Q: What does DFT-PBEsol give for tetragonal P42/nmc Hf0.5Zr0.5O2 with Sc and Ta substituting 12.5% and 12.5% of the cations, respectively (stress-free, one quasi-random Hf12Zr12Sc4Ta4O64 cell) (remark: not checked against measurements; the tetragonal cell is distorted, and is tetragonal only on average)?
A: The ⟨ε∞⟩ is 5.41.

Task: estimate the DFT-PBEsol result for tetragonal (P42/nmc) Hf0.5Zr0.5O2 with Mn on 9.38% of the cation sites and compensating vacancies on 4.69% of the O sites (stress-free, one quasi-random Zr15Hf14Mn3O61 cell) (remark: not checked against measurements; the tetragonal cell is distorted, and is tetragonal only on average).
Answer: ⟨ε∞⟩ 5.35

Q: What does DFT (LDA) give for charge-compensated Sc-doped tetragonal HfO2 (P42/nmc) with Sc on 6.25% of cation sites and vacancies on 1.56% of O sites (clamped to the polar phase's (111) plane at -3% biaxial strain, in its own lowest orientation, one quasi-random Hf30Sc2O63 cell) (remark: not checked against measurements; the tetragonal cell is distorted, and is tetragonal only on average)?
A: The ⟨ε∞⟩ is 4.99.

Q: What does DFT (r2SCAN) give for the P21/c monoclinic phase of ZrO2 with Al dopants at 18.8% of cation sites and charge-neutralizing O vacancies at 4.69% of sites (stress-free, one quasi-random Zr26Al6O61 cell) (remark: not checked against measurements)?
A: The ⟨ε∞⟩ is 4.52.

Task: estimate the DFT (LDA) result for the P21/c monoclinic phase of Hf0.25Zr0.75O2 with Sr dopants at 3.12% of cation sites and charge-neutralizing O vacancies at 1.56% of sites (stress-free, one quasi-random Zr24Hf7SrO63 cell) (remark: not checked against measurements).
Answer: ⟨ε∞⟩ 5.16

Task: estimate the r2SCAN+rVV10 result for t-Hf0.5Zr0.5O2 (space group P42/nmc) with uncompensated vacancies on 3.12% of the O sublattice (clamped to the polar phase's (001) plane at 0% biaxial strain, in its own lowest orientation, one quasi-random Hf16Zr16O62 cell) (remark: not checked against measurements).
Answer: ⟨ε∞⟩ 5.32

Q: What does hybrid DFT (HSE06) give for tetragonal (P42/nmc) Hf0.5Zr0.5O2 with Zn on 3.12% of the cation sites and compensating vacancies on 1.56% of the O sites (stress-free, one quasi-random Zr16Hf15ZnO63 cell) (remark: not checked against measurements; the tetragonal cell is distorted, and is tetragonal only on average)?
A: The ⟨ε∞⟩ is 4.53.

Q: What does DFT (r2SCAN) give for tetragonal (P42/nmc) ZrO2 with Ce on 6.25% of the cation sites (clamped to the polar phase's (111) plane at 0% biaxial strain, in its own lowest orientation, one quasi-random Zr30Ce2O64 cell) (remark: not checked against measurements)?
A: The ⟨ε∞⟩ is 5.20.